Computed values

According to rMS-RPBEl, Nb8Al [I4/mmm] has a DOS within ~0.2 eV of E$_{F}$ of 1.051 states/eV per atom.